Calculated properties

Q: What does B3LYP-D4/C-PCM give for the second transition state in the aqueous cleavage of the Si-C bond of Si(OH)3-CH2SiH3 (a cluster model of SiC or SiCO) by two HF (3 further explicit waters, etchant at 1 mol/L, its parts already together, associative path; at this point: Si-C breaks and H transfer)?
A: The Si–C distance to the leaving group is 2.130 Å and the magnitude of the unstable-mode frequency is 1190 cm⁻¹.

Q: What does B3LYP-D4/C-PCM give for the second transition state in the aqueous cleavage of the Si-C bond of Si(OH)3-CH2NH2 (a cluster model of a low-k film, as made or after a plasma) by acid hydrolysis with H3O⁺ (3 further explicit waters, etchant at 1 mol/L, associative path; at this point: Si-C breaks and 2 H transfers)?
A: The Si–C distance to the leaving group is 2.767 Å and the magnitude of the unstable-mode frequency is 369 cm⁻¹.

Task: estimate the B3LYP-D4/C-PCM result for the first transition state in the aqueous cleavage of the Si-C bond of SiF3-CH3 (a cluster model of a low-k organosilicate) by water (1 further explicit water, in pure water, associative path; at this point: 2 Si-O bonds form).
Answer: Si–C distance to the leaving group 1.866 Å and magnitude of the unstable-mode frequency 89 cm⁻¹

Task: estimate the B3LYP-D4/C-PCM result for the first transition state in the aqueous cleavage of the Si-C bond of Si(OH)3-CH2SiH3 (a cluster model of SiC or SiCO) by OH⁻ (2 further explicit waters, etchant at 1 mol/L, associative path; at this point: Si-O forms).
Answer: Si–C distance to the leaving group 1.871 Å, magnitude of the unstable-mode frequency 180 cm⁻¹, Si···O distance for the bond being formed 2.353 Å and bond angle between the attacking and departing groups 84 degrees

Q: What does ωB97X-D3(BJ) give for the transition state of the gas-phase ligand exchange Co(CH2CHCH2)(CO)3 + SiH3N(CH3)2 → Co(N(CH3)2)(CO)3 + SiH3CH2CHCH2 (triplet path)?
A: The incipient Si–C bond distance is 2.12 Å and the Si–C Mayer bond order (forming bond) is 0.69.

Task: estimate the ωB97X-D3(BJ) result for gaseous SiEt3 (name: triethylsilicon).
Answer: distance between the central Si atom and a coordinating C atom 1.889 Å, minimum C-Si-C angle 109 degrees and widest C–Si–C angle 110 degrees

Task: estimate the ωB97X-D3(BJ) result for the activated complex of the insertion SiCl(CH3)3(g) + SiCl2(g) → CH3SiCl(CH3)SiCl2CH3(g) (singlet path).
Answer: Si-C distance (breaking bond) 2.23 Å, MBO(Si–C) for the breaking bond 0.49, incipient Si–Si bond length 2.32 Å, Mayer bond-order index for the developing Si-Si bond 0.83, incipient Si–C bond distance 2.10 Å and Si–C Mayer bond order (forming bond) 0.69

Q: What does B3LYP-D4/C-PCM give for the third transition state in the aqueous cleavage of the Si-C bond of Si(OSiH3)3-CH3 (a cluster model of a low-k organosilicate) by NH2O⁻ (3 further explicit waters, etchant at 1 mol/L, associative path; at this point: Si-C breaks and H transfer)?
A: The Si–C distance to the leaving group is 2.446 Å and the magnitude of the unstable-mode frequency is 812 cm⁻¹.

Task: estimate the ωB97X-D3(BJ) result for gaseous Si(nBu)F2⁻ (singlet, anion of: butyldifluorosilicon).
Answer: distance between the central Si atom and a coordinating C atom 1.945 Å, distance between the central Si atom and a coordinating F atom 1.694 Å, smallest C–Si–F bond angle 96 degrees, max. bond angle C-Si-F 97 degrees and fluorine–silicon–fluorine angle 97 degrees

Task: estimate the ωB97X-D3(BJ) result for the exit-channel complex of the gas-phase Al(CH3)2Cl + Si2H6 → AlH(CH3)Cl + CH3SiH2SiH3 ligand exchange (singlet).
Answer: separation of the silicon and carbon atoms between which the reaction forms a bond 1.86 Å and Mayer bond order of the new Si–C bond made by the reaction 1.15

Task: estimate the ωB97X-D3(BJ) result for the transition state of the gas-phase ligand exchange Ru(C2H5)Cp(CO)2 + SiH3N(CH3)2 → Ru(N(CH3)2)Cp(CO)2 + SiH3CH2CH3 (singlet path).
Answer: incipient Si–C bond distance 2.16 Å and Si–C Mayer bond order (forming bond) 0.62

Q: What does B3LYP-D4/C-PCM give for the second transition state in the aqueous oxidation of the Si-C bond of Si(OSiH3)3-CH3 (a cluster model of a low-k organosilicate) by peracetic acid (3 further explicit waters, etchant at 1 mol/L, multistep oxidation; at this point: C-O forms, Si-C breaks, O-O breaks and H transfer)?
A: The Si–C distance to the leaving group is 2.049 Å and the magnitude of the unstable-mode frequency is 513 cm⁻¹.

Q: What does ωB97X-D3(BJ) give for the gas-phase ligand exchange SiH3N(CH3)2 + Al(C2H5)3 → SiH3CH2CH3 + Al(N(CH3)2)(C2H5)2?
A: The interatomic distance R(Si-C) of the newly created bond in the first product is 1.87 Å, the Si–C Mayer bond order in the first product (new bond) is 1.06, the Hirshfeld charge of Si in the first product is 0.30 e, the r_Al–N (new bond in product 2) is 1.78 Å, the Mayer bond index for the Al-N bond formed in the second product is 1.15 and the net charge on Al in the second product from Hirshfeld population analysis is 0.55 e.

Q: What does PBE0-D3(BJ) give for gaseous SiEtF3?
A: The Si-C internuclear separation (center-ligand) is 1.834 Å, the Si-F internuclear separation (center-ligand) is 1.580 Å, the IAO net atomic charge on the central silicon atom is 1.93 e and the QTAIM atomic charge q(Si) at the central atom is 3.20 e.

Q: What does B3LYP-D4/C-PCM give for the first transition state in the aqueous cleavage of the Si-C bond of SiF-CH2 at a corner of the cage Si4(CH2)6, whose other corners bear H (a cluster model of SiC) by water (3 further explicit waters, in pure water, associative path; at this point: Si-O forms)?
A: The Si–C distance to the leaving group is 1.940 Å, the magnitude of the unstable-mode frequency is 59 cm⁻¹, the Si···O distance for the bond being formed is 1.960 Å and the bond angle between the attacking and departing groups is 84 degrees.

Q: What does B3LYP-D4/C-PCM give for the second transition state in the aqueous cleavage of the Si-C bond of SiF3-CH3 (a cluster model of a low-k organosilicate) by HF (3 further explicit waters, etchant at 1 mol/L, associative path; at this point: Si-O forms, Si-C breaks and 2 H transfers)?
A: The Si–C distance to the leaving group is 2.028 Å, the magnitude of the unstable-mode frequency is 1007 cm⁻¹, the Si···O distance for the bond being formed is 3.032 Å and the bond angle between the attacking and departing groups is 59 degrees.

Task: estimate the ωB97X-D3(BJ) result for the transition state for the gas-phase ligand-exchange reaction B(CH3)3 + Si2H6 → BH(CH3)2 + CH3SiH2SiH3 (singlet path).
Answer: incipient Si–C bond distance 2.12 Å and Si–C Mayer bond order (forming bond) 0.56

Q: What does ωB97X-D3(BJ) give for the product complex of the gas-phase reaction RuCp2 + SiH(NH2)3 → RuHCp + Si(NH2)3(cyclo[CHCHCHCHCH]) (singlet; second reactant: a molecular model of a hydride on nitride; surface modeled: silicon nitride)?
A: The separation of the silicon and carbon atoms between which the reaction forms a bond is 1.89 Å and the Mayer bond order of the new Si–C bond made by the reaction is 0.98.

Task: estimate the ωB97X-D3(BJ) result for gaseous SiMe2Cl (name: chlorodimethylsilicon).
Answer: distance between the central Si atom and a coordinating C atom 1.872 Å, Si–Cl separation 2.073 Å, carbon–silicon–carbon angle 112 degrees and ∠C–Si–Cl 108 degrees

Task: estimate the B3LYP-D4/C-PCM result for the second intermediate in the aqueous cleavage of the Si-C bond of SiF3-CH3 (a cluster model of a low-k organosilicate) by water (4 further explicit waters, in pure water, associative path; at this point: adduct).
Answer: Si–C distance to the leaving group 1.864 Å, internuclear separation R(Si–O) of the new bond 1.686 Å and angle θ between the newly formed bond and the bond to the leaving group (LG) 124 degrees

Task: estimate the PBE0-D3(BJ) result for gaseous SiEt(OMe)3.
Answer: Si-C internuclear separation (center-ligand) 1.854 Å, Si-O internuclear separation (center-ligand) 1.633 Å, IAO net atomic charge on the central silicon atom 1.69 e and QTAIM atomic charge q(Si) at the central atom 3.17 e

Q: What does B3LYP-D4/C-PCM give for the intermediate in the aqueous cleavage of the Si-C bond of SiF3-CH3 (a cluster model of a low-k organosilicate) by acid hydrolysis with H3O⁺ (1 further explicit water, etchant at 1 mol/L, associative path; at this point: adduct)?
A: The Si–C distance to the leaving group is 1.838 Å, the internuclear separation R(Si–O) of the new bond is 2.049 Å and the angle θ between the newly formed bond and the bond to the leaving group (LG) is 88 degrees.

Task: estimate the B3LYP-D4/C-PCM result for the intermediate in the aqueous cleavage of the Si-C bond of Si(OH)F2-CH2SiH3 (a cluster model of SiC or SiCO) by F⁻ (3 further explicit waters, etchant at 1 mol/L, associative path; at this point: adduct).
Answer: Si–C distance to the leaving group 1.870 Å

Task: estimate the ωB97X-D3(BJ) result for the transition state of the gas-phase reaction Al(CH3)3 + cyclo[OSiH2OSiH2] → Al(OSiH2OSiH2CH3)(CH3)2 (singlet path; second reactant: a molecular model of a siloxane ring of two Si; surface modeled: silica).
Answer: incipient Si–C bond distance 2.07 Å and Si–C Mayer bond order (forming bond) 0.77

Q: What does ωB97X-D3(BJ) give for the transition state of the gas-phase protolysis Si(CH3)3(N(CH3)2) + HI → SiI(CH3)2(N(CH3)2) + CH4 (singlet path)?
A: The Si-C distance (breaking bond) is 2.09 Å, the MBO(Si–C) for the breaking bond is 0.67, the H-I distance (breaking bond) is 2.06 Å, the MBO(H–I) for the breaking bond is 0.50, the incipient Si–I bond distance is 3.54 Å and the Si–I Mayer bond order (forming bond) is 0.11.

Task: estimate the ωB97X-D3(BJ) result for the post-reaction complex of the silylation Ir(CH2CHCH2)(CO)3 + Si2H6 → Ir(SiH3)(CO)3 + SiH3CH2CHCH2 in the gas phase (singlet).
Answer: separation of the silicon and carbon atoms between which the reaction forms a bond 1.88 Å and Mayer bond order of the new Si–C bond made by the reaction 1.04

Task: estimate the B3LYP-D4/C-PCM result for the first activated complex formed as HF splits the silicon–carbon bond of Si(NH2)3-CH2SiH3 (a cluster mimicking SiCN) in aqueous solution (3 further explicit waters, etchant at 1 mol/L, associative path; at this point: Si-F forms).
Answer: Si–C distance to the leaving group 1.878 Å, magnitude of the unstable-mode frequency 149 cm⁻¹, Si···F distance for the bond being formed 2.333 Å and bond angle between the attacking and departing groups 173 degrees

Q: What does B3LYP-D4/C-PCM give for the second intermediate in the aqueous cleavage of the Si-C bond of Si(NH2)3-CH2SiH3 (a cluster model of SiCN) by acid hydrolysis with H3O⁺ (3 further explicit waters, etchant at 1 mol/L, associative path; at this point: adduct)?
A: The Si–C distance to the leaving group is 1.930 Å.

Task: estimate the B3LYP-D4/C-PCM result for the second transition state in the aqueous cleavage of the Si-C bond of Si(CH3)3-CH3 (a cluster model of a low-k organosilicate) by acid hydrolysis with H3O⁺ (3 further explicit waters, etchant at 1 mol/L, dissociative path; at this point: Si-O forms and H transfer).
Answer: Si–C distance to the leaving group 2.757 Å, magnitude of the unstable-mode frequency 109 cm⁻¹, Si···O distance for the bond being formed 2.994 Å and bond angle between the attacking and departing groups 65 degrees

Task: estimate the B3LYP-D4/C-PCM result for the first transition state in the aqueous oxidation of the Si-C bond of Si(OSiH3)3-CH3 (a cluster model of a low-k organosilicate) by H2SO5 (3 further explicit waters, etchant at 1 mol/L, its parts already together, multistep oxidation; at this point: Si-O forms and 2 H transfers).
Answer: Si–C distance to the leaving group 1.842 Å, magnitude of the unstable-mode frequency 230 cm⁻¹, Si···O distance for the bond being formed 2.205 Å and bond angle between the attacking and departing groups 83 degrees

Task: estimate the ωB97X-D3(BJ) result for the transition state of the gas-phase insertion Si(CH3)3(N(CH3)2) + SiCl2 → CH3N(CH3)Si(CH3)2SiCl2CH3 (singlet path).
Answer: Si-C distance (breaking bond) 2.24 Å, MBO(Si–C) for the breaking bond 0.47, incipient Si–Si bond length 2.45 Å, Mayer bond-order index for the developing Si-Si bond 0.65, incipient Si–C bond distance 2.12 Å and Si–C Mayer bond order (forming bond) 0.69

Task: estimate the B3LYP-D4/C-PCM result for the second transition state in the aqueous cleavage of the Si-C bond of Si(OSiH3)3-CH3 (a cluster model of a low-k organosilicate) by water (3 further explicit waters, in pure water, associative path; at this point: Si-C breaks and H transfer).
Answer: Si–C distance to the leaving group 2.070 Å and magnitude of the unstable-mode frequency 1296 cm⁻¹